CsMnSe₂ [C2/c]
functional: r2SCAN+rVV10
elastic constant (C44): 4.8 GPa
elastic constant (C55): 11.4 GPa
elastic constant (C66): 4.8 GPa
elastic constant (C15): -5.4 GPa
elastic constant (C25): 0.1 GPa
elastic constant (C35): -4.6 GPa

TmAl₂ [Fd-3m]
functional: r²SCAN
elastic constant (C11): 197 GPa
elastic constant (C12): 36.3 GPa
elastic constant (C44): 64.9 GPa

AgCrHfS₄ [P2/m]
functional: r²SCAN
elastic constant (C11): 129 GPa
elastic constant (C12): 39.1 GPa
elastic constant (C13): 34.1 GPa
elastic constant (C22): 142 GPa
elastic constant (C23): 35.0 GPa
elastic constant (C33): 75.1 GPa

CuNi₂IrO₆ [R3]
functional: r2SCAN+U
elastic constant (C15): -15.1 GPa